Simulation summary

We ran PBE on orthorhombic TaTi3Si4 (tantalum titanium silicide) (Pmmm) and found that its electronic density of states near the Fermi level (within about 0.4 eV) is 0.607 states/eV per atom. We ran PBEsol on Fe_Mn in wolframite-type MnMoO4 (1 of 4 replaced) (remark: not the ground state) and found that its ΔE_sub is 1.10 eV.